First-principles data

Within MS-PBEl, tetragonal V2PtGa (P4/mmm) is found to have an energy of formation of -0.52 eV/atom.
tetragonal Ta2Ru (I4/mmm) was studied in RPA@r²SCAN, where its energy of formation equals -0.31 eV/atom.